First-principles data

HSE06 run on face-centered cubic silver, substitutional Pb, substituted fraction x = 1/27 (remark: doubtful) finished: D(E) averaged from about 0.4 eV below to about 0.4 eV above E_F = 0.245 states/eV per atom
GGA-PBEsol run on Ir4CuAuZn6 in C2/m (remark: doubtful: it relaxed to a cell whose proportions differ from the given one's by over 8%) finished: D(E) averaged from about 0.4 eV below to about 0.4 eV above E_F = 0.251 states/eV per atom, G_H = 76.78 GPa, VRH-averaged elastic modulus E = 204.3 GPa, max. Γ phonon freq. (computed cell) = 251.9 1/cm, formation energy referenced to the Cmmm phases of Ir₂AuZn₃ and Ir₂CuZn₃ = 3.679 meV per atom, Voigt-Reuss-Hill Poisson ratio ν_VRH = 0.331
r2SCAN+rVV10 run on Ir₃Pt in P4/mmm, Ni replacing Pt, substituted fraction x = 1/8 finished: D(E) averaged from about 0.4 eV below to about 0.4 eV above E_F = 1.024 states/eV per atom
HSE06 run on Ba₂MgAu₃Zn₄ in P4̄m2, neutral missing Au atom (4-fold site), 30-site supercell finished: D(E) averaged from about 0.4 eV below to about 0.4 eV above E_F = 0.481 states/eV per atom